Calculated properties

r2SCAN+rVV10 run on a single Ru adatom on Ru(0001) with Zr in a quarter of its top layer (remark: not checked against measurements; the added element's arrangement is assumed) finished: hopping diffusion barrier in the easiest direction = 1.257 eV
r2SCAN+rVV10 run on lone Mo adatom on the Pd-alloyed Cu(100) surface, with Pd in 25% of top-layer sites (remark: not checked against measurements; the added element's arrangement is assumed) finished: hopping diffusion barrier in the easiest direction = 0.451 eV, barrier for exchange with a surface atom = 0.812 eV
DFT (PBEsol) run on lone Cu adatom on the Pd-alloyed Mo(110) surface, with Pd in 25% of top-layer sites (remark: not checked against measurements; the added element's arrangement is assumed) finished: hopping diffusion barrier in the easiest direction = 0.444 eV, barrier for exchange with a surface atom = 0.755 eV
r2SCAN+rVV10 run on a single Mo adatom on Ta(110) with Ag in a quarter of its top layer (remark: not checked against measurements; the added element's arrangement is assumed) finished: hopping diffusion barrier in the easiest direction = 1.110 eV, barrier for exchange with a surface atom = 0.692 eV
RPBE run on a single Mo adatom on W(110) with Zr in a quarter of its top layer (remark: not checked against measurements; the added element's arrangement is assumed) finished: hopping diffusion barrier in the easiest direction = 2.055 eV
RPBE run on a single Rh adatom on Rh(111) under 1.5% of biaxial tension (remark: not checked against measurements; functionals disagree on its spin) finished: hopping diffusion barrier in the easiest direction = 0.159 eV